First-principles data

[LAK on r2SCAN geometries] amorphous In-Ga-Zn-O (In:Ga:Zn = 2:1:1), O atom (bonded to 2 In and 1 Ga; 3.19 Å from the defect) at an O vacancy (charge +2; the missing O was bonded to 2 In, 1 Ga and 1 Zn; nearest metals Zn at 2.2 Å, Ga at 2.4 Å, In at 2.4 Å, In at 2.6 Å and Zn at 3.5 Å) (remark: such values missed their lab check; a learned potential made the glass): ¹⁷O quadrupolar coupling constant C_Q = 4.86 MHz
[r2SCAN+rVV10] wurtzite Al0.75Sc0.25N(0001) film sandwiched between two W(110) electrodes under short-circuit boundary conditions, 8 cation planes thick, ordered alloy with zigzag chains of the rarer cation, bcc W strained to fit the film, abrupt single-domain model, at the interface that the polarization points toward (remark: not checked against measurements; the electrode is strained by up to 6.7%): distance along the interface normal from the film's last cations to the 1st electrode layer = 2.64 Å, intralayer buckling of the electrode's 1st layer = 0.41 Å, Bader charge summed over the near half of the electrode, per interface area = -4.21 e/nm², average atoms-in-molecules (AIM) charge q(N) of the film's outermost nitrogen = -2.25 e, maximum protrusion of film nitrogen beyond the film's outermost cations = -0.23 Å
[a collision-limit estimate on PBE0-D3(BJ)] gas-phase reaction SnH3F → SnH3 + F (remark: not checked against measurements): common logarithm of an upper bound on the high-pressure-limit rate constant in s⁻¹ at 200 °C = -35.6, common logarithm of an upper bound on the high-pressure-limit rate constant in s⁻¹ at 300 °C = -26.4, common logarithm of an upper bound on the high-pressure-limit rate constant in s⁻¹ at 400 °C = -20.0
[PBEsol on r2SCAN geometries] C [Fd-3m], γ-line for a rigid shift of 1/2[1-10] on the (111) plane, on the shuffle plane, electron density ne = 2×10²⁰ /cm³ (free carriers) (remark: not checked against measurements): unstable stacking-fault energy, also relaxed sideways = 8614 mJ/m²
[hybrid DFT (HSE06)] low quartz (SiO2), diffusion of interstitial S, path: the lowest for long-range travel along one line, charge 0 (remark: not checked against measurements): migration barrier Em = 0.98 eV
[hybrid DFT (HSE06)] Si, In–C complex (In(Si)–C(i)), charge 0, spin 1/2, about Cs symmetry, nucleus: Si with 1 C at 1.80 Å, 3 Si at 2.33 to 2.48 Å and 1 In at 3.02 Å, 1.8 Å from the atom with the most spin (remark: sensitive to the k-mesh): spin-up minus spin-down electron count in the atom's Voronoi cell = 0.007 electrons, spin-up minus spin-down s occupation in the atom's PAW sphere = -0.004 electrons, p-projected spin magnetization within the atom's PAW sphere = -0.012 electrons, integrated d spin density inside the atomic PAW sphere = 0.014 electrons
[PBEsol + Landauer transport] silicon on the Co sublattice at the Σ11 (113)[1-10] symmetric tilt grain boundary in fluorite CoSi2, with 2.13 solute atoms per square nanometre (remark: the same calculation in r2SCAN missed its lab check on pure metals' clean boundaries; the solute hardly binds there; the solute's site lies off the boundary plane; may not be converged): solute-induced increase in specific grain boundary resistance = 0.080 fΩ m², RA product = 1.96 fΩ m², electron reflection coefficient R (mean) = 61.3 %, Landauer–Büttiker conductance per unit area = 0.3134 ×10¹⁵ S/m²
[r2SCAN molecular dynamics] clean HfN(100), recoil ejection of N from the surface, primary knock-on atom N in the topmost position, 5 N–Hf bonds to the slab, directed along the normal toward vacuum, 0.82 nm² cell, 0 K (remark: not checked against measurements; from the kinematics of one elastic head-on hit from behind, so not a sputtering threshold): minimum He projectile energy E_min for the threshold recoil = 12.9 eV, minimum Ne projectile energy E_min for the threshold recoil = 9.23 eV, minimum Ar projectile energy E_min for the threshold recoil = 11.6 eV, minimum Kr projectile energy E_min for the threshold recoil = 18.2 eV, minimum Xe projectile energy E_min for the threshold recoil = 25.6 eV, minimum electron kinetic energy needed to reach the recoil threshold = 54.2 keV
[PBEsol on r2SCAN+rVV10 geometries] unsupported (001) nanosheet comprising 6 cationic layers of m-Hf0.5Zr0.5O2 (P21/c), 1 HCl adsorbed on each side of the slab per 27 Å² cell, alternating Hf and Zr cation planes (remark: not checked against measurements; sensitive to the arrangement of H): magnitude of the vacuum-level offset between the two faces = 0.64 eV
[optB88-vdW//rev-vdW-DF2] Al(CH3) adsorbed on the Mo(321) surface (remark: the same calculation in rev-vdW-DF2 missed its lab check): formation energy w.r.t. Al(s) + CH4(g) + H2(g) = -1.18 eV
[DFT (r2SCAN)] orthorhombic NiSi [Pnma], substitutional Ge impurity at the Ni site (Ge(Ni)) (remark: not checked against measurements): lowest eigenvalue of the elastic dipole tensor (positive for lattice expansion) = 7.5 eV, P2, elastic dipole tensor eigenvalue with P1 ≤ P2 ≤ P3 (positive for expansion) = 10.6 eV, P1 (elastic dipole principal values ordered P1 ≥ P2 ≥ P3, positive for dilatation of the crystal) = 15.1 eV
[r2SCAN+rVV10] SiCl4 on the clean rutile TiO2(110) surface, molecular adsorption, coverage 0.87 nm⁻² (remark: at best metastable, as a reacted form is lower in r2SCAN+rVV10): Q_Bader(adsorbate), net = 0.05 e, shift in the local vacuum level above the surface upon adsorption = -0.55 eV
[LAK] a-Al2O3 dielectric layer contacted on both sides by TaN(001), interface-1 (remark: one small model of the interface; the same calculation in HSE06 failed its lab check on electron barriers): hole injection barrier from the electrode Fermi level into the oxide valence band = 4.11 eV
[DFT-PBEsol] hydroxylated (-111) face of monoclinic-phase HfO2 with singly coordinated OH at 2.3 nm⁻² and bridging OH at 2.3 nm⁻², band of the symmetric Hf-O stretch of OH bonded to two Hf (mixed with the symmetric Hf-O stretch of O bonded to two Hf; skeletal bend at Hf bonded to two Cl and three O; one mode per cell) at the reacting site before the step (O)2HfCl2* + H2O → (O)2HfCl(OH)* + HCl (earlier: HfCl4 binds at O-H and loses Cl as HCl, then the grafted group loses Cl as HCl to another O-H), cell covering 1.3 square nanometres: avg. bond length (stretching bonds) = 2.114 Å
[hybrid DFT (HSE06)] wz-GaN:Li,Hf with 4.17% Li and 8.33% Hf as percentages of all cation sites, zero stress, one Ga42Hf4Li2N48 special quasirandom structure (SQS) (remark: this method missed its lab check): computed VBM–CBM gap (counting any defect levels) = 2.76 eV
[DFT-PBEsol] Co [Fm-3m], free-standing wire, 0.59 nm across and running along [100],, periodic cell containing 9 atoms (remark: this method missed its lab check on elements' work functions): work function = 4.30 eV